Crystal, Space group, Theory, Result
InNaRb₂O₃, Cmme, r²SCAN shifted to the HSE06 gap, index of refraction for a-polarized light (589 nm) 1.79; refractive index n along [010] at λ = 589 nm 1.82; refractive index n in the crystallographic c direction at λ = 589 nm 1.80
Bi7Ru3O18, Cm, r²SCAN shifted to the HSE06 gap, index of refraction at 18° to the a-axis for a wavelength of 589 nm 3.37; refractive index at 589 nm at 13° to the c axis 3.65; refractive index n along [010] at λ = 589 nm 4.02
HgRaBr₄, I4₁/amd, r²SCAN+rVV10 shifted to the HSE06 gap, index of refraction at 589 nm for light polarized perpendicular to the c-axis 1.86; refractive index n in the crystallographic c direction at λ = 589 nm 1.98
RuGaSbO₆, P4₂nm, r²SCAN shifted to the HSE06 gap, index of refraction at 589 nm for light polarized perpendicular to the c-axis 2.29; refractive index n in the crystallographic c direction at λ = 589 nm 2.51
ordered In₀.₅Al₀.₅Sb, R3m, r²SCAN+rVV10 shifted to the HSE06 gap, index of refraction at 589 nm for light polarized perpendicular to the c-axis 4.32; refractive index n in the crystallographic c direction at λ = 589 nm 4.38
C₂₀H₆F₁₀N₂, P-1, r²SCAN+rVV10 shifted to the HSE06 gap, refractive index at 589 nm at 27° to the c axis 1.47; index of refraction at 31° to the b-axis for a wavelength of 589 nm 1.93; index of refraction at 48° to the a-axis for a wavelength of 589 nm 3.03
Ga₄Na₃RbSe₆, C2/m, r²SCAN+rVV10 shifted to the HSE06 gap, refractive index n along [010] at λ = 589 nm 2.60; index of refraction for a-polarized light (589 nm) 2.65; index of refraction at 589 nm for light polarized perpendicular to the ab-plane 2.70
UPr₂Sr₃P₆, C2/m, r²SCAN+rVV10 shifted to the HSE06 gap, index of refraction at 589 nm for light polarized perpendicular to the ab-plane 2.80; index of refraction for a-polarized light (589 nm) 4.14; refractive index n along [010] at λ = 589 nm 4.25
SnTl₂Cl₂F₂, I4/mmm, r²SCAN+rVV10 shifted to the HSE06 gap, index of refraction at 589 nm for light polarized perpendicular to the c-axis 2.25; refractive index n in the crystallographic c direction at λ = 589 nm 2.47
C₉H₁₂O₈Zn, P-1, r²SCAN+rVV10 shifted to the HSE06 gap, index of refraction at 34° to the a-axis for a wavelength of 589 nm 1.50; refractive index at 589 nm at 25° to the c axis 1.85; index of refraction at 52° to the b-axis for a wavelength of 589 nm 1.86
Cs₃Sb₂Br₃Cl₆, P-3m1, r²SCAN+rVV10 shifted to the HSE06 gap, index of refraction at 589 nm for light polarized perpendicular to the c-axis 2.21; refractive index n in the crystallographic c direction at λ = 589 nm 2.22
Rb₂SbBrCl₆, P-1, r²SCAN+rVV10 shifted to the HSE06 gap, index of refraction at 42° to the a-axis for a wavelength of 589 nm 1.95; index of refraction at 48° to the a-axis for a wavelength of 589 nm 1.62; index of refraction at 38° to the b-axis for a wavelength of 589 nm 1.79
CaN₂H₄, P2₁/c, r²SCAN shifted to the HSE06 gap, refractive index n along [010] at λ = 589 nm 1.67; refractive index at 589 nm at 41° to the c axis 1.67; index of refraction at 21° to the a-axis for a wavelength of 589 nm 1.70
MoFeCl₆, P-31c, r²SCAN+U+rVV10 shifted to the HSE06 gap, index of refraction at 589 nm for light polarized perpendicular to the c-axis 2.11; refractive index n in the crystallographic c direction at λ = 589 nm 1.90
TiCuPSe₅, P-1, r²SCAN+rVV10 shifted to the HSE06 gap, index of refraction at 17° to the a-axis for a wavelength of 589 nm 3.33; index of refraction at 30° to the b-axis for a wavelength of 589 nm 3.43; RI at 589 nm (close to the ab-plane normal) 3.87
AgSb₂, P2₁/c, r²SCAN+rVV10 shifted to the HSE06 gap, refractive index at 589 nm at 16° to the c axis 4.20; index of refraction at 38° to the a-axis for a wavelength of 589 nm 4.61; refractive index n along [010] at λ = 589 nm 4.94
BiSiF7, P21, r²SCAN shifted to the HSE06 gap with spin–orbit coupling, refractive index n along [010] at λ = 589 nm 1.58; index of refraction at 34° to the a-axis for a wavelength of 589 nm 1.59; refractive index at 589 nm at 45° to the c axis 1.60
W₃ZrCs₂O₁₂, C2, r²SCAN shifted to the HSE06 gap, refractive index n along [010] at λ = 589 nm 2.05; index of refraction for a-polarized light (589 nm) 2.10; index of refraction at 589 nm for light polarized perpendicular to the ab-plane 2.16
Rb₂SrSe₂O₆, R-3m, r²SCAN shifted to the HSE06 gap, index of refraction at 589 nm for light polarized perpendicular to the c-axis 1.77; refractive index n in the crystallographic c direction at λ = 589 nm 1.64
W₂EuNaO₈, I-4, r²SCAN shifted to the HSE06 gap, index of refraction at 589 nm for light polarized perpendicular to the c-axis 2.02; refractive index n in the crystallographic c direction at λ = 589 nm 1.97
Hg₄Ag₅P₈Cl₅, C2/m, r²SCAN shifted to the HSE06 gap, index of refraction at 589 nm for light polarized perpendicular to the ab-plane 2.70; index of refraction for a-polarized light (589 nm) 2.99; refractive index n along [010] at λ = 589 nm 3.06
Y₂CaF₈, P4/mmm, r²SCAN shifted to the HSE06 gap, index of refraction at 589 nm for light polarized perpendicular to the c-axis 1.48; refractive index n in the crystallographic c direction at λ = 589 nm 1.47
Th₂TlK₃S₆, C2/m, r²SCAN+rVV10 shifted to the HSE06 gap, refractive index at 589 nm at 33° to the c axis 2.25; refractive index n along [010] at λ = 589 nm 2.42; index of refraction at 46° to the a-axis for a wavelength of 589 nm 2.51
CuBaAsSe₃, P2₁/m, r²SCAN+rVV10 shifted to the HSE06 gap, index of refraction at 31° to the a-axis for a wavelength of 589 nm 3.56; refractive index at 589 nm at 48° to the c axis 4.11; refractive index n along [010] at λ = 589 nm 4.14